[PBE] cubic SrTiO3 (Pm-3m), +2.25% uniaxial strain along [111], other dimensions held: mean distance to the nearest neighbour = 2.141 Å, shortest distance from O to its first shell of neighbours = 1.981 Å, longest distance from O to its first shell of neighbours = 1.981 Å
[PBE] In2PbGeI2, sheet: mean distance to the nearest neighbour = 3.040 Å, height between the outermost atoms = 9.414 Å, lattice constant a = 4.291 Å, mean distance from the In site to its 6 nearest neighbours = 3.177 Å
[PBEsol] Li2Na2OSe (R3m), in the Na2Li2OTe lattice: mean distance to the nearest neighbour = 2.335 Å, mean distance from the Se site to its 8 nearest neighbours = 2.799 Å
[PBEsol] SrRu2HfO6 (R32), on the lattice of SrAl2HfO6: mean distance to the nearest neighbour = 1.958 Å, mean distance from the Ru site to its 6 nearest neighbours = 1.930 Å
[PBEsol] strontium titanium tin oxide Sr2TiSnO6 (P4/mmm), in the Sr2ZrSnO6 lattice: mean distance to the nearest neighbour = 2.180 Å, mean distance from the Ti site to its 6 nearest neighbours = 2.022 Å
[r²SCAN] cobalt indium antimonide Co2InSb (P2_1), uniaxially strained by +1.5% along [001], zero transverse strain: mean distance to the nearest neighbour = 2.529 Å, shortest distance from Co to its first shell of neighbours = 2.499 Å, longest distance from Co to its first shell of neighbours = 3.314 Å
[PBE] PtIr3 (P2/m), on the lattice of PtNi3: mean distance to the nearest neighbour = 2.523 Å, mean distance from the Ir site to its first shell of neighbours = 2.669 Å
[r²SCAN+D3(BJ)] boron thiophosphate (I222), under biaxial strain of +3.6% in the (001) plane, other dimensions fixed: mean distance to the nearest neighbour = 1.968 Å, shortest distance from P to its first shell of neighbours = 2.058 Å, longest distance from P to its first shell of neighbours = 2.058 Å